DFT results

orthorhombic SrCa2IrO5 (No. 71), 193Ir Mössbauer spectrum
functional: r2SCAN
QS(Ir): 1.54 mm/s
electric field gradient Vzz at Ir: 9.88 ×10²¹ V/m²
EFG asymmetry (Ir): 0.27

hexagonal ScAuGe (No. 189), 197Au Mössbauer spectrum
functional: r2SCAN
QS(Au): -1.07 mm/s
electric field gradient Vzz at Au: -9.28 ×10²¹ V/m²
EFG asymmetry (Au): 0.73

tetragonal YRu2IrC (No. 123), 193Ir Mössbauer spectrum
functional: r2SCAN
QS(Ir): -1.36 mm/s
electric field gradient Vzz at Ir: -8.83 ×10²¹ V/m²
EFG asymmetry (Ir): 0.00

hexagonal Ca2VIr3 (No. 194), 193Ir Mössbauer spectrum
functional: r2SCAN
QS(Ir): 5.63 mm/s
electric field gradient Vzz at Ir: 35.3 ×10²¹ V/m²
EFG asymmetry (Ir): 0.46

cubic Eu3Ir4Ge4 (No. 217), 193Ir Mössbauer spectrum
functional: r2SCAN
QS(Ir): -0.55 mm/s
electric field gradient Vzz at Ir: -3.56 ×10²¹ V/m²
EFG asymmetry (Ir): 0.08

KLiIrBr6 (P-31c), 193Ir Mössbauer spectrum
functional: r2SCAN+rVV10
QS(Ir): -4.06 mm/s
electric field gradient Vzz at Ir: -26.3 ×10²¹ V/m²
EFG asymmetry (Ir): 0.08

monoclinic Fe2Co3Ir2 (No. 12), 193Ir Mössbauer spectrum
functional: r2SCAN
QS(Ir): 0.68 mm/s
electric field gradient Vzz at Ir: 4.01 ×10²¹ V/m²
EFG asymmetry (Ir): 0.81

Pt5AuSi (P4/mmm), 197Au Mössbauer spectrum
functional: r2SCAN
QS(Au): 0.41 mm/s
electric field gradient Vzz at Au: 3.88 ×10²¹ V/m²
EFG asymmetry (Au): 0.00

Y2Cu4AuGa3 (P-4m2), 197Au Mössbauer spectrum
functional: r2SCAN
QS(Au): -1.11 mm/s
electric field gradient Vzz at Au: -10.5 ×10²¹ V/m²
EFG asymmetry (Au): 0.00

rhombohedral BaSrIrSi (No. 160), 193Ir Mössbauer spectrum
functional: r2SCAN+rVV10
QS(Ir): 3.46 mm/s
electric field gradient Vzz at Ir: 22.4 ×10²¹ V/m²
EFG asymmetry (Ir): 0.00

K4Tl3AuO8 (C2/m), 197Au Mössbauer spectrum
functional: r2SCAN
QS(Au): -0.90 mm/s
electric field gradient Vzz at Au: -7.75 ×10²¹ V/m²
EFG asymmetry (Au): 0.75

orthorhombic Ba4AuTe3 (No. 47), 197Au Mössbauer spectrum
functional: r2SCAN+rVV10
QS(Au): 1.30 mm/s
electric field gradient Vzz at Au: 12.2 ×10²¹ V/m²
EFG asymmetry (Au): 0.08

WRhIr (P21/m), 193Ir Mössbauer spectrum
functional: r2SCAN
QS(Ir): 1.04 mm/s
electric field gradient Vzz at Ir: 6.14 ×10²¹ V/m²
EFG asymmetry (Ir): 0.80

orthorhombic CaAuZn (No. 62), 197Au Mössbauer spectrum
functional: r2SCAN
QS(Au): 1.69 mm/s
electric field gradient Vzz at Au: 15.8 ×10²¹ V/m²
EFG asymmetry (Au): 0.21

rhombohedral Na3Ir(NO2)6 (No. 166), 193Ir Mössbauer spectrum
functional: r2SCAN
QS(Ir): -0.15 mm/s
electric field gradient Vzz at Ir: -0.96 ×10²¹ V/m²
EFG asymmetry (Ir): 0.00

orthorhombic Nb12AuAl3 (No. 47), 197Au Mössbauer spectrum
functional: r2SCAN
QS(Au): 0.53 mm/s
electric field gradient Vzz at Au: 4.87 ×10²¹ V/m²
EFG asymmetry (Au): 0.42

hexagonal La7Ir3 (No. 186), 193Ir Mössbauer spectrum
functional: r2SCAN
QS(Ir): -4.14 mm/s
electric field gradient Vzz at Ir: -23.9 ×10²¹ V/m²
EFG asymmetry (Ir): 0.89

ReIr3 (P63/mmc), 193Ir Mössbauer spectrum
functional: r2SCAN
QS(Ir): 0.34 mm/s
electric field gradient Vzz at Ir: 2.14 ×10²¹ V/m²
EFG asymmetry (Ir): 0.35

orthorhombic IrAl3 (No. 63), 193Ir Mössbauer spectrum
functional: r2SCAN
QS(Ir): 2.88 mm/s
electric field gradient Vzz at Ir: 16.3 ×10²¹ V/m²
EFG asymmetry (Ir): 0.97

Na2SrIrO4 (I-4m2), 193Ir Mössbauer spectrum
functional: r2SCAN
QS(Ir): 8.68 mm/s
electric field gradient Vzz at Ir: 56.3 ×10²¹ V/m²
EFG asymmetry (Ir): 0.00

orthorhombic Pd8AuAl2 (No. 71), 197Au Mössbauer spectrum
functional: r2SCAN
QS(Au): 0.35 mm/s
electric field gradient Vzz at Au: 2.94 ×10²¹ V/m²
EFG asymmetry (Au): 0.88

tetragonal Au4GaGe (No. 123), 197Au Mössbauer spectrum
functional: r2SCAN
QS(Au): -0.19 mm/s
electric field gradient Vzz at Au: -1.67 ×10²¹ V/m²
EFG asymmetry (Au): 0.69

orthorhombic Sr2IrGe (No. 38), 193Ir Mössbauer spectrum
functional: r2SCAN
QS(Ir): -2.62 mm/s
electric field gradient Vzz at Ir: -16.7 ×10²¹ V/m²
EFG asymmetry (Ir): 0.31

orthorhombic MgAuGa (No. 62), 197Au Mössbauer spectrum
functional: r2SCAN
QS(Au): 2.28 mm/s
electric field gradient Vzz at Au: 20.3 ×10²¹ V/m²
EFG asymmetry (Au): 0.59